Simulation summary

r²SCAN+U predicts that monoclinic Fe₃O₂(PO₄)₂ in P2₁/c (remark: without LO-TO splitting) has a highest optical phonon frequency at Γ of 1142 1/cm.
HSE06 + spin-orbit coupling predicts that hole-type charge carriers in trigonal ordered Hg₀.₅Cd₀.₅S in P3m1 has a maximum PF/τ at 300 K with a Seebeck coefficient of at least 100 μV/K in magnitude of 7.7 ×10¹⁰ W/(m K² s).
r²SCAN and r²SCAN+rVV10 gives monoclinic BaAu₂GeSe₂S₂ in C2 an electronic dielectric constant of 6.81, an ε_0 − ε_∞ of 5.36, a RI of 2.61, a birefringence δ of 0.313, a normal-incidence reflectance below the band gap of 0.199 and an electronic polarizability of 32.8 Å³ per formula unit.
HSE06 + spin-orbit coupling gives hole-type charge carriers in monoclinic K₂ZrGe₂O₇ in C2/c a thermopower at 300 K for a doping level of 1e+18 cm⁻³ of 705 μV K⁻¹, a thermopower at 300 K for a doping level of 1e+19 cm⁻³ of 507 μV K⁻¹, a thermopower at 300 K for a doping level of 1e+20 cm⁻³ of 312 μV K⁻¹ and a thermopower at 300 K for a doping level of 1e+21 cm⁻³ of 140 μV K⁻¹.
r²SCAN+rVV10 and r²SCAN predicts that orthorhombic BaCaZnAs₂ in Cmc2₁ has a largest longitudinal piezoelectric stress constant of 1.02 C/m2, an effective d_33 along the optimum direction of 22.5 pC/N, a maximum shear piezoelectric response d_shear of 30.8 pC/N, an abs(d_h) of 6.5 pC/N, a maximum longitudinal g coefficient of 118 mV m/N and a max. coupling kt² of 9.0 %.
r2SCAN predicts that orthorhombic KCuZrF₇ in Cmcm has a mean K on-site force constant of 35 N/m, a mean Cu on-site force constant of 236 N/m, a mean Zr on-site force constant of 450 N/m and a mean F on-site force constant of 125 N/m.
r2SCAN predicts that K4P2O6·4H2O in Cc has an rms atomic displacement of potassium per Cartesian direction at 0 K of 0.065 Å, an rms atomic displacement of hydrogen per Cartesian direction at 0 K of 0.134 Å, an rms atomic displacement of phosphorus per Cartesian direction at 0 K of 0.048 Å and an rms atomic displacement of oxygen per Cartesian direction at 0 K of 0.074 Å.
HSE06 + spin-orbit coupling predicts that hole-type charge carriers in monoclinic Ba₆BiP₃ in P2₁/m has a maximum power factor per unit relaxation time (PF/τ) at 300 K of 6.2 ×10¹⁰ W/(m K² s), a maximum power factor per unit relaxation time (PF/τ) at 600 K of 12 ×10¹⁰ W/(m K² s) and a maximum power factor per unit relaxation time (PF/τ) at 900 K of 16 ×10¹⁰ W/(m K² s).
r2SCAN predicts that MgTiTeO6 in P-31c (at 300 K) has a lattice thermal conductivity of 7.2 W/m-K, a lattice thermal conductivity κ_l in the absence of isotopic disorder of 7.3 W/m-K, a phonon thermal conductivity for a grain size of 100 nm of 4.9 W/m-K, a phonon thermal diffusivity of 2.7 mm²/s, a volumetric heat capacity at constant volume of 2.67 MJ/(m³ K) and a heat-capacity-weighted mean anharmonic linewidth relative to frequency (%) of 2.1.
r2SCAN predicts that cubic NiInCr₄S₈ in F4̄3m (calculated at 300 K) has a median phonon mean free path for heat conduction of 110 nm, a median phonon group velocity (heat-carrying modes) of 2.9 km s⁻¹ and a median lifetime of heat-carrying phonons of 30 ps.
r²SCAN+U predicts that YMnTeO6 in C2/c has an rms displacement of Te along the a axis at 298 K of 0.054 Å, an rms displacement of Te along the b axis at 298 K of 0.053 Å, an rms displacement of Te along c at 298 K of 0.063 Å, an rms displacement of O along the a axis at 298 K of 0.079 Å, an rms displacement of O along the b axis at 298 K of 0.078 Å and an rms displacement of O along c at 298 K of 0.083 Å.
r²SCAN+rVV10 predicts that CdSnSbAs in I212121 has an rms atomic displacement of cadmium per Cartesian direction at 298 K of 0.148 Å, an rms atomic displacement of tin per Cartesian direction at 298 K of 0.117 Å, an rms atomic displacement of antimony per Cartesian direction at 298 K of 0.121 Å and an rms atomic displacement of arsenic per Cartesian direction at 298 K of 0.120 Å.
r²SCAN + spin-orbit coupling gives hole-type charge carriers in orthorhombic strontium tellurate in Pbcn a maximum power factor per unit relaxation time (PF/τ) at 300 K of 17 ×10¹⁰ W/(m K² s), a maximum power factor per unit relaxation time (PF/τ) at 600 K of 26 ×10¹⁰ W/(m K² s) and a maximum power factor per unit relaxation time (PF/τ) at 900 K of 25 ×10¹⁰ W/(m K² s).
r2SCAN gives monoclinic Y₄TiO₄Se₄ in C2/m (remark: has imaginary modes) an electronic dielectric constant of 7.72, a RI of 2.78, a birefringence δ of 0.882, a normal-incidence reflectance below the band gap of 0.222, an electronic polarizability of 41.0 Å³ per formula unit and a highest infrared-active longitudinal optical mode frequency of 640 1/cm.
r²SCAN + spin-orbit coupling gives hole-type charge carriers in trigonal SrGeWO₆ in P312 (remark: The holes are so heavy that they may hop rather than move in bands, which the calculation assumes) a thermopower at 300 K for a doping level of 1e+18 cm⁻³ of 789 μV K⁻¹, a thermopower at 300 K for a doping level of 1e+19 cm⁻³ of 591 μV K⁻¹, a thermopower at 300 K for a doping level of 1e+20 cm⁻³ of 394 μV K⁻¹ and a thermopower at 300 K for a doping level of 1e+21 cm⁻³ of 206 μV K⁻¹.
r2SCAN gives hexagonal AgAuGa₂O₄ in P6̄m2 (calculated at 300 K) an ω at 50% κ_ph accumulation of 79 1/cm and an ω at 90% κ_ph accumulation of 216 1/cm.
r2SCAN gives trigonal Sr₂LaF₇ in P3m1 (remark: signs depend on the cell's orientation) a Pockels tensor component r22 (electronic part) of -0.23 pm/V, a Pockels tensor component r33 (electronic part) of 0.05 pm/V, a Pockels tensor component r13 (electronic part) of 0.07 pm/V and a Pockels tensor component r51 (electronic part) of 0.07 pm/V.
r²SCAN + spin-orbit coupling gives holes in BaGa2Se4 in Cccm a maximum PF/τ at 300 K with a Seebeck coefficient of at least 100 μV/K in magnitude of 8.5 ×10¹⁰ W/(m K² s).
r2SCAN predicts that Fe2P-type Mn2P in P-62m (remark: without LO-TO splitting) has a highest optical phonon frequency at Γ of 429 1/cm.
r2SCAN gives tetragonal BaCd₂Ge₂ in I4/mmm a mean Ba on-site force constant of 55 N/m, a mean Cd on-site force constant of 60 N/m and a mean Ge on-site force constant of 85 N/m.
r²SCAN + spin-orbit coupling predicts that LiAlSi in F-43m (remark: The undoped crystal's own electrons and holes change the coefficient by 10 μV/K or more up to 10¹⁹ per cm³ at 600 K and up to 10²⁰ at 900 K, and the second set's often at heavier doping and lower temperature too. Those values hang on the gap, and on giving electrons and holes the same relaxation time. r2SCAN usually makes a gap too narrow. HSE06 gives these bands a gap of 0.47 eV) has an intrinsic carrier density at 300 K of 4.8e+16 cm^-3, an intrinsic carrier density at 600 K of 2.7e+18 cm^-3 and an intrinsic carrier density at 900 K of 1.4e+19 cm^-3.
r2SCAN gives orthorhombic HgP₂ in Pna2₁ an implicit (volume expansion) part of the temperature derivative of the energy gap at 300 K of -0.26 meV/K, a lattice expansion contribution to the zero-point renormalization of the band gap of -33 meV and a thermal expansion contribution to the band gap renormalization at 300 K (including zero-point expansion) of -89 meV.
r²SCAN+rVV10 and r²SCAN predicts that γ-gallium selenide in R3m has a max. thickness-shear k² of 0.7 %, a highest e_31,f under substrate clamping of 0.19 C/m2 and a maximum energy harvesting figure of merit of 0.4 GPa.
r²SCAN + spin-orbit coupling predicts that electrons in SrIr2P2 in P3221 (remark: The undoped crystal's own electrons and holes change the coefficient by 10 μV/K or more up to 10¹⁸ per cm³ at 300 K, up to 10²⁰ at 600 K and up to 10²⁰ at 900 K, and the second set's often at heavier doping and lower temperature too. Those values hang on the gap, and on giving electrons and holes the same relaxation time. r2SCAN usually makes a gap too narrow. HSE06 gives these bands a gap of 0.51 eV) has a maximum power factor per unit relaxation time (PF/τ) at 300 K of 18 ×10¹⁰ W/(m K² s), a maximum power factor per unit relaxation time (PF/τ) at 600 K of 39 ×10¹⁰ W/(m K² s) and a maximum power factor per unit relaxation time (PF/τ) at 900 K of 48 ×10¹⁰ W/(m K² s).
r2SCAN predicts that orthorhombic ordered Mg₀.₅Hg₀.₅S in Pmc2₁ has a gravimetric heat capacity at constant volume (298 K) of 0.314 J g⁻¹ K⁻¹.
r²SCAN + spin-orbit coupling predicts that negative charge carriers (e⁻) in orthorhombic calcium borohydride borate in Cmc2₁ has a thermopower at 600 K for a doping level of 1e+18 cm⁻³ of -582 μV K⁻¹, a thermopower at 600 K for a doping level of 1e+19 cm⁻³ of -385 μV K⁻¹, a thermopower at 600 K for a doping level of 1e+20 cm⁻³ of -198 μV K⁻¹ and a thermopower at 600 K for a doping level of 1e+21 cm⁻³ of -61 μV K⁻¹.
r²SCAN+rVV10 predicts that monoclinic C₁₂H₁₄CuN₄O₅ in C2 (remark: without LO-TO splitting) has a highest optical phonon frequency at Γ of 3580 1/cm.
r2SCAN gives orthorhombic Mg₃Ti₂O₇ in Cmc2₁ a highest infrared-active longitudinal optical mode frequency of 797 1/cm.
r2SCAN gives rutile germanium dioxide a mean coefficient of linear thermal expansion at 1000 K of 7.7 ppm/°C and a mean coefficient of linear thermal expansion at 1300 K of 7.9 ppm/°C.
r2SCAN gives Al2TeS4 in I4/m an electronic dielectric constant of 6.20, an ε_0 − ε_∞ of 9.36, a RI of 2.49, a birefringence δ of 0.543, a normal-incidence reflectance below the band gap of 0.182 and an electronic polarizability of 25.4 Å³ per formula unit.
r²SCAN+rVV10 gives MgHgTe2 in I-42d (at 300 K) a κ_lat (a axis) of 0.67 W/m-K, a b-direction phonon thermal conductivity k_ph of 0.67 W/m-K and a c-axis lattice thermal conductivity of 0.71 W/m-K.
r2SCAN predicts that rhombohedral CaTi₄(AsO₄)₆ in R3̄ has an upper limit of the phonon spectrum of 1028 1/cm, a maximum ω_LO(Γ) of 1028 1/cm, a centroid of the phonon DOS of 414 1/cm, a first-moment Debye temperature of 795 K, a widest gap in the phonon density of states of 228 1/cm and a phonon zero-point energy E_ZP of 77.0 meV/atom.